HSE06 run on MgAuZn₂ (space group No. 119), (1 0 0) surface, 12.2 Å film finished: work function Φ = 4.1 eV
PBEsol run on TaNi₂Al₃ (space group No. 123), (1 1 0) surface, 4.0 Å film finished: work function Φ = 4.5 eV
PBEsol run on BaPt₄Al₄ (space group No. 87), (1 0 1) surface, 8.2 Å film finished: work function Φ = 4.3 eV
HSE06 run on Ti₂TaMn (space group No. 123), (1 1 0) surface, 12.6 Å film finished: work function Φ = 4.5 eV